Computed values

(1 1 0)-oriented ordered NiGa0.8Al0.2 surface (space group P4/mmm), 8.2 Å thick film by DFT-LDA => work function φ 4.93 eV
(11-20)-oriented ZrCo2P2 surface (space group P-3m1), 5.4 Å thick film by GGA-PBEsol => surface energy σ 2.15 J m-2
cubic SnO2 (space group Pa-3), Ta substitutional on Sn, 1 of 8 replaced by r²SCAN+SOC => substitution energy -2.81 eV
V2PtNi8 (space group C2/m) by r²SCAN => electronic DOS in a window of about ±0.4 eV centered on the Fermi energy 1.105 states/eV per atom
Sc2Ni6Si (space group C2/m) by SevenNet-l3i5 (machine-learned potential) => bulk modulus B0 154 GPa
Pt2CuAl (space group I4/mmm), (100) surface, 8.0 Å film by DFT-LDA => electronic DOS in a window of about ±0.2 eV centered on the Fermi energy 0.452 states/eV per atom
(1 0 0)-oriented TaWO4 surface (space group Pmn2_1), 5.5 Å thick film by HSE12s+SOC => calculated minimum vertical band gap 0.974 eV
CaCu2GeS4 (space group I-42m) by r²SCAN (remark: doubtful) => conduction-band effective mass 0.74 m₀
LiAuHg4In2S8 (space group Pm) by MACE-MPA-0 (machine-learned potential) => cell volume per atom 26.0 Å3/atom
Cr8N (space group P4_2/mnm) by PBEsol+DMFT => largest paramagnetic-state d-shell local moment at long times 0.382 μ_B, largest equal-time local magnetic moment of any d shell 2.043 μ_B
Hf2TiMoSi2 (space group P21/m), (100) surface, 13.8 Å film by HSE12s => calculated E_gap 0.00 eV
Hf2NbSnS8 (space group P2/m), P substitutional on S (next to 1 Hf and 2 Sn), 1 of 16 replaced by r²SCAN+D3(BJ) => lattice parameter along the a axis 5.884 angstrom, b-axis lattice constant 3.571 angstrom, lattice constant c 12.60 angstrom, mean distance between the dopant and its 3 nearest neighbours 2.561 angstrom, ΔV/V (per-atom volumes) 1.094 %